DFT results

| Crystal | System | Method | Remark | Core-level F 1s binding energy (from the vacuum level of the adsorbate-free surface, calibrated to one measured line) [eV] |
|---|---|---|---|---|
| amorphous SiO2 with 4.1 Si-CH3 per nm² | F atom (bonded to Si of the surface) of reacted XeF2 (split into Xe (with no bond to the surface), CH3F (with CH3 from the slab, with no bond to the surface) and F (on Si)), coverage 0.69 per nm² | PBEsol ΔSCF on r2SCAN+rVV10 geometries | its lab check passed, but had no case like this; one small patch, and a learned potential made the glass; other products may be lower | 691.54 |